Simulation summary

- cesium indium fluoride CsInF3 (Fm-3m, cubic): r2SCAN magnetic moment 0.00 μB per atom
- VIr2 intermetallic (P-3m1, trigonal): r2SCAN (remark: the magnetic order is undecided) magnetic moment 0.04 μB per atom